Formula	Symmetry	Theory	Remark	Heat of formation [eV atom⁻¹]
cubic cuprous hexafluoroantimonate (CuSbF6)	Fm-3m	SCAN+rVV10	-	-2.19
LaPd2Al2	P4/nmm	rev-vdW-DF2	doubtful: it includes the strain energy of another functional's geometry	-0.88